According to DFT-LDA, ZrNbAl [P4/nmm] has a D(E) averaged from about 0.4 eV below to about 0.4 eV above E_F of 0.896 states/eV per atom.